Simulation summary

Within HSE06 on r2SCAN geometries, an H atom (of a hydroxyl; nearest O at 1.002 and 1.65 Å; its O has Ga at 1.98 Å (which has 5 O), In at 2.16 Å (6 O), In at 2.51 Å (7 O)) at interstitial H (charge +1; as a hydroxyl; nearest metals Ga at 2.3 Å, Ga at 2.4 Å, In at 2.5 Å, Ga at 3.0 Å and In at 3.0 Å) in amorphous InGaO_x (In/Ga = 1/2) (remark: such values missed their lab check, which had only other elements; a learned potential made the glass) is found to have a NQCC C_Q for ²H of 0.187 MHz and an EFG tensor asymmetry of 0.12.
a free-standing (101) slab of polar orthorhombic (Pca21) Hf0.5Zr0.5O2 with 8 cation layers (polar axis c, Hf and Zr in alternate planes, with 1 HF taken up on each face per 37 Å² cell) was studied in r2SCAN on r2SCAN+rVV10 geometries (remark: not checked against measurements; includes the effect of the field from its faces' net charge; it may have no barrier to the lower form; only metastable), where its surface excess energy per unit area relative to the parent crystal and gaseous HF at 0 K, averaged over both sides equals 0.682 J m-2 and its formation energy relative to monoclinic P21/c bulk and gas-phase HF at 0 K equals 250.5 meV per cation.
Hydrogen interstitial at the Ga-core 30-degree Shockley partial in gallium(III) antimonide in F-43m (Burgers vector 1/6⟨112⟩, line along ⟨110⟩, glide plane (111), core structure: glide set, with its core atoms paired along the line, one defect per 17.3 Å of line) was studied in r2SCAN meta-GGA (remark: this method missed its lab check in Si; includes the potential of a charged line, which depends on the cell), where its binding energy to the dislocation in charge state +1 (positive = attractive) equals 1.31 eV.
NH(a) → H(a) + N(a) on the Ru(10-15) surface with a preadsorbed NH layer of areal density 8.9 nm⁻² (1.35 nm² cell) was studied in optB88-vdW//rev-vdW-DF2 (remark: the same calculation in rev-vdW-DF2 missed its lab check on clean surfaces' barriers; the layer rearranges into a higher form than its reference, and a lower one may exist), where its activation energy (E_a) relative to the adsorbed reactant state equals 0.95 eV, its reverse reaction barrier with respect to separately adsorbed products equals 0.91 eV and its E_TS(covered) − E_TS(clean), both relative to the gas phase equals 0.83 eV.
Within binary-encounter-Bethe (BEB) theory on G0W0 levels//ωB97X-D3(BJ), gaseous B(NHMe)3 (name: tris(methylamino)borane) (remark: this method missed its lab check) is found to have a peak electron-impact TICS of 19.2 Å².
Within r2SCAN+rVV10, a short-circuited RuAl(110)/Hf0.5Zr0.5O2(001)/RuAl(110) capacitor with a ferroelectric Pca2_1 film (8 cation planes thick, ordered alloy, CsCl-type RuAl strained to fit the film, abrupt single-domain model, polarization counted from cubic fluorite, with 1/2 O added and 1/2 H added for each outermost cation at its top interface, polarized toward the top interface, at the interface that the polarization points away from) (remark: not checked against measurements) is found to have an O(film)–Al(electrode) contacts per unit interface area of 7.6 per nm², a closest O(film)···Al(electrode) contact of 1.83 Å, an average O(film)–Al(electrode) bond length of 1.86 Å, an O(film)–Ru(electrode) contacts per unit interface area of 11.4 per nm², a closest O(film)···Ru(electrode) contact of 2.14 Å and an average O(film)–Ru(electrode) bond length of 2.22 Å.
A Cl atom (bonded to Ti of the surface; one of 2 alike) of reacted MoOCl4 (split into Cl2Mo (on Si and Ti), O (on Si and Ti) and 2 × Cl (on Ti)) on pristine (001) facet of C54-type TiSi2 (coverage 0.64 per nm²) was studied in r2SCAN ΔSCF on r2SCAN+rVV10 geometries (remark: its lab check passed, but had no case like this; the thin slab distorts; the surface is metastable, as it has a lower form; other products may be lower), where its Cl 2p3/2 binding energy (referenced to the Fermi level, calibrated to one measured line) equals 197.92 eV.
Within rev-vdW-DF2, the elementary step MoOCl4* → MoOCl3* + Cl* on Cl-covered Mo(321) with 7.2 preadsorbed Cl atoms per nm² (1.11 nm² cell) (remark: the saddle has no imaginary mode on a rigid slab; the layer rearranges into a higher form than its reference, and a lower one may exist) is found to have a r(Mo···Cl) of the scissile bond in the transition structure of 3.36 Å, a net Bader charge of the adsorbate at the transition state of -2.03 e and an E_ZPE(TS) − E_ZPE(IS) of -0.03 eV.
The solute Mg on the (100) surface of Cu in Fm-3m (unreconstructed, with the step along [011], on the vicinal (9 -1 1) surface with terraces 11.4 Å wide, one Mg per 7.6 Å of step, with Mg in place of a step-edge Cu atom) was studied in DFT (PBEsol) (remark: converged only to about 0.04 eV), where its work-function shift Δφ with respect to the clean surface equals -0.30 eV.
Within rev-vdW-DF2//r2SCAN+rVV10, the removal of one surface atom as GeF4(g) on (2×1) Ge(100) with H on every dimer atom, one each, after 6.3 nm⁻² of the H is displaced by F (1.28 nm² cell) (remark: not checked against measurements; an upper bound) is found to have a removal energy of the most easily removed site found, with surface species providing any ligands of 2.97 eV.
The band of the bend of OH bonded to Si (mixed with the C-C stretch of CH3 bonded to C; the lower in wavenumber of 2 such; 2 modes per cell) at the reacting site after the step O-SiMe3* + SiH2(NEt2)2 → O-SiH2(NEt2)* + SiMe3(NEt2) (earlier: SiMe3(NMe2) binds at O-H and loses NMe2 as HNMe2) on α-cristobalite SiO2(101) with a single-silanol density of 4.9 nm⁻² (1.6 nm² cell) was studied in rev-vdW-DF2 (remark: not checked against measurements; the product may have lower forms), where its IR intensity per cell with the field normal to the surface equals 48 km/mol.
Within r2SCAN meta-GGA, the (Zr_Al + Hf_Al) complex in corundum (aluminum(III) oxide) (charge -2) is found to have a Bader partial charge q on one aluminum atom lying 3.0 Å from the defect center of 2.50 e, an average partial charge from Bader analysis of 2 oxygen atoms 3.1 Å away from the defect center of -1.63 e, an average partial charge from Bader analysis of 2 oxygen atoms 3.3 Å away from the defect center of -1.63 e, a Bader partial charge q on one aluminum atom lying 3.7 Å from the defect center of 2.50 e and a Bader partial charge q on one oxygen atom lying 4.7 Å from the defect center of -1.66 e.
Within DFT-LDA, monoclinic Hf0.5Zr0.5O2, space group P21/c, doped with thulium (6.25% of cation sites) and containing 1.56% compensating oxygen vacancies (stress-free, one quasi-random Hf15Zr15Tm2O63 cell) (remark: not checked against measurements) is found to have a mean electronic dielectric constant of 5.05.
Ir(hfac)(CO)2 + SiH4 → IrH(SiH3)(hfac)(CO)2 (gas phase, oxidative addition) (hfac: hexafluoroacetylacetonate) was studied in PBE0-D3(BJ)//ωB97X-D3(BJ) (remark: the same calculation in ωB97M-V missed its lab check on activation energies), where its 298 K activation enthalpy for the singlet channel measured from the separated-reactant asymptote equals 45.0 kJ/mol.
Within DD-r2SCAN + one-dimensional multiphonon theory with HSE06 coupling, Se on Zn's site in zinc-blende ZnSe in F-43m (net spin 0 μB at charge +2 and 1 μB at charge +1) (remark: a lower electronic state was found; the carrier changes its orbital on the way; from an extrapolated curve; other routes probably dominate; such values missed their lab check badly, and real capture can be far faster) is found to have an electron capture cross-section σ_n at 300 K via direct multiphonon emission, defect charge q = +2 before capture of 3.4e-22 cm².
defect complex of an oxygen vacancy and an added nitrogen atom near the a-HfO2/a-In3GaZn2O8 heterointerface (0.1 Å into the amorphous HfO2 from interface 1) was studied in HISS (remark: one site in one model; shallow levels aren't counted; includes a wider rearrangement of the stack; a more oxidized form may be more stable), where its equilibrium charge state for E_F = E_VBM of a-In3GaZn2O8 equals 5 e.